Calculated properties

Compound  Case  Functional  Distance between the Al and Cl atoms that become bonded in the reaction [Å]  Al-Cl Mayer bond order (bond formed by the reaction)
intermediate in the gas-phase ligand metathesis Al(CH3)2Cl + AlH3 → AlH(CH3)2 + AlH2Cl  singlet, with both the old and the new bonds  ωB97X-D3(BJ)  2.28  0.66